Calculated properties

Crystal  System  Functional  Remark  log10 k_fwd (k_fwd in s⁻¹, adsorbed reactant) at 250 °C
a-HfO2 (6.7 OH/nm²)  reaction [C4H9S]* + ZrCl4 → Cl* + [C4H9S]ZrCl3 at a full inhibitor layer of butanethiol (bound by BuSH + OH* → C4H9S* + H2O; 3.3 per nm²), less one molecule per cell,, in-plane cell area 1.19 nm², pressure of the gas 10 Pa  transition-state theory on rev-vdW-DF2//r2SCAN+rVV10  not checked against measurements; from a constrained structure, not a true saddle; one patch of a glass that a learned potential made; with estimated vibrations  7.0